r2SCAN on HSE06 geometries gives a Li–N defect pair (Li_Zn–N_O) in wurtzite ZnO (space group P6₃mc) (charge -1, spin 1/2, about C3v symmetry, nucleus: Zn with 1 N at 1.93 Å and 3 O at 1.98 to 2.02 Å, 1.93 Å from the atom with the most spin, mean of 3 alike) a CQ(⁶⁷Zn) of -17.9 MHz and a net unpaired spin inside the atomic Voronoi polyhedron of 0.015 electrons.

ωB97M-V on a saddle from the learned potential OrbMol-v2 gives RuCl₄ + Zn(C₂H₅)₂ → Ru(C₂H₅)Cl₃ + Zn(C₂H₅)Cl (gas-phase ligand exchange) (remark: not checked against measurements; DFT didn't confirm this saddle; a ground state's spin is unsure) a singlet transition-state energy without ZPE relative to the free reactants of -22.7 kJ/mol.

one-shot HSE06 on r2SCAN+rVV10 orbitals and geometries predicts that a slab model of the tetragonal Hf₀.₅Zr₀.₅O₂ (101) surface (P42/nmc, free-standing, 6 cation layers) (indexed on a 3.6 × 3.6 × 5.2 Å cell, Hf and Zr in alternate planes, with 2 H2O taken up on each face, doped with 2 La for Hf and 1 O vacancy per 45 Å² cell, dopants in the outermost cation layer at the face with the higher vacuum level before doping) (remark: not checked against measurements; includes a lasting rearrangement of the host; sensitive to the arrangement of H; the k-mesh can miss a band edge) has an IE on the side of the slab with the higher vacuum level before doping of 6.70 eV, an ionization potential, face with the lower vacuum level before doping of 7.33 eV, an electron affinity of the surface that had the higher vacuum level before doping of 0.93 eV, an electron affinity at the face with the lower vacuum level before doping of 1.55 eV and a calculated band gap (counting any surface states) of 5.77 eV.

harmonic transition-state theory on RPBE//rev-vdW-DF2 predicts that SiI₃OCH₃* → CH₃O* + SiI₃* on the Si-terminated HfSi(210) surface (b < c < a) (remark: the path may rise further; it probably has a faster way to split; only an estimate, as no saddle converged) has a log10 of the reactive sticking coefficient at 300 °C of 0.0.

HSE06 predicts that an N DB with three Ga back bonds near the HfO₂/(0001) GaN interface (1.1 Å into the GaN from interface 2, the N face, (000-1), of GaN against HfO2, total charge +1, reaction: N-H + H on an anion → bare N + H2) (remark: one path at one site in one model; the bonds that change differ from those named; may include a change elsewhere in the stack; more than one step, with one saddle converged; a lower spin state wasn't relaxed; not checked against measurements) has a transition-state energy relative to an isolated neutral dangling bond, gas-phase H₂ and a hole at the valence-band maximum of GaN of 1.09 eV.

RPBE gives an isolated Y adatom on clean β-Mo₂N(001) (remark: the same calculation in r2SCAN+rVV10 missed its lab check on barriers) a hopping barrier along the easiest diffusion direction of 0.612 eV.

RPBE//r2SCAN+rVV10 predicts that the reaction Al(tfac)* + 2 F* → Al vacancy + AlF2(tfac)(g) (tfac = trifluoroacetylacetonate) at a top Al atom (originally bonded to 5 F) on (011̄2) surface of α-AlF₃ at its pentacoordinate site (1.92 nm^2 surface supercell) (remark: not checked against measurements) has an etch product desorption energy of 2.37 eV.

PBEsol ΔSCF on r2SCAN+rVV10 geometries predicts that an N atom (in C6H14N; bonded to 2 C, and to Al of the surface) of the adsorbed product of the step SiH3(NiPr2) → SiH3* + NiPr2* on AlN(101̄0) (clean surface) (adsorbed at a surface density of 1.08 × 10¹⁴ per cm²) (remark: not checked against measurements; the product may have lower forms) has a shift in N 1s binding energy from that of N bonded to 2 C and Si in SiH₃(NiPr₂) vapor of -0.99 eV.

binary-encounter-Bethe (BEB) theory on G0W0 levels//ωB97X-D3(BJ) predicts that gaseous NiHBr (name: bromohydridonickel) (remark: not checked against measurements) has a peak electron-impact total ionization cross section (TICS) of 7.96 Å² and an electron energy E_max at peak ionization cross section of 73 eV.

r2SCAN+rVV10 with HSE06 band edges predicts that interstitial Ag in 2H-MoTe2 (space group P63/mmc) (remark: a lower state may be missing) has a highest stable charge q of 1 e and a lowest thermodynamically stable charge state of 0.00 e.

RPBE//r2SCAN+rVV10 gives the etch step *MgF + HF(g) → *MgF-F + H (on 1 O) (HF splitting its H-F bond; once the site has reacted with 1 HF) on uncovered MgO (100) crystal face (supercell cross-section 1.41 nm²) (remark: not checked against measurements; a lower path may exist; the saddle may be that of another motion) a ΔETS vs. isolated reactants of -0.24 eV.

HSE06 on r2SCAN geometries predicts that Mg substituting for Si at the C core of a 90° Shockley partial in SiC (space group F4̄3m) (Burgers vector 1/6⟨112⟩, line along ⟨110⟩, glide plane (111), core structure: glide set, with the double-period reconstruction, one defect per 12.3 Å of line) (remark: not checked against measurements) has a thermodynamically stable defect charge state at the core, midgap Fermi level of 0.00 e, a most stable charge state in the bulk with the Fermi level at mid-gap of -1 e, an ε(0/-1) − E_VBM,bulk at the core of 1.26 eV, an ε(-1/-2) − E_VBM,bulk at the core of 1.79 eV, a charge transition level ε(+1/0) in the bulk, relative to the VBM of 0.48 eV and a charge transition level ε(0/-1) in the bulk, relative to the VBM of 0.80 eV.

r2SCAN gives a Zn atom (bonded to 5 O; 2.50 Å from the defect) at interstitial H (charge +1; as a hydroxyl; nearest metals Zn at 2.2 Å, Zn at 2.3 Å, Zn at 2.5 Å, Zn at 2.7 Å and Zn at 2.7 Å) in amorphous In-Zn oxide (In:Zn = 1:3) (remark: such values missed their lab check; a learned potential made the glass) a C_Q (e²qQ/h) of ⁶⁷Zn of 21.4 MHz and an asymmetry parameter η of the electric field gradient tensor of 0.27.

HSE06 on r2SCAN+rVV10 geometries predicts that monolayer WSe2 on a polar monolayer of CuBiP2Se6 (2×2 on 1×1 cells, the polar layer strained to fit, as the polar layer's dipole switches from away from WSe2 to toward it) (remark: not checked against measurements) has a shift in CB offset, WSe₂ edge minus polar-layer edge of -0.353 eV and a change in the average electrostatic potential at the WSe₂ atoms relative to that at the polar-layer atoms of 0.301 V.

RPBE gives Ti diffusion along the Σ5(310)[001] STGB in fcc Rh (remark: the same calculation in r2SCAN missed its lab check) a ΔE_seg (reference: most stable solute site in bulk Rh, negative = segregation favored) of -0.15 eV.

HSE06-D3//r2SCAN+rVV10 predicts that SF₄ on clean monoclinic ZrO₂(1̄11) (non-dissociative adsorption, θ = 0.75 nm⁻²) (remark: not checked against measurements; at best metastable, as a reacted form is lower in r2SCAN+rVV10) has an adsorbate binding energy Eb (more negative = stronger binding) of -0.76 eV.